Within scalar-relativistic r2SCAN, a free pair of neutral chromium and yttrium atoms (lowest electronic state found, relative to the separated-atom limit) (remark: not checked against measurements) is found to have an interaction energy ΔE_int at 2 Å of -0.112 eV and an interaction energy ΔE_int at 2.2 Å of -0.496 eV.

C on O's site next to a vacancy of O in HfO2 (Pca21) (charge -1, spin 1/2, on the O site with 3 Hf at a mean 2.10 Å and the O site with 4 Hf at a mean 2.18 Å, about C1 symmetry, nucleus: O with 3 Hf at 2.05 to 2.17 Å, 3.74 Å from the atom with the most spin) was studied in hybrid DFT (HSE06) (remark: this charge is never the stable one; the electron may be partly the host's own), where its smallest-magnitude principal value of the ¹⁷O hyperfine tensor equals -6.47 MHz, its ¹⁷O HFC principal value Aii (second largest in magnitude) equals -6.62 MHz, its ¹⁷O principal hyperfine coupling constant (largest in magnitude) equals -14.4 MHz and its core-polarisation term of the isotropic ¹⁷O HFCC equals 1.81 MHz.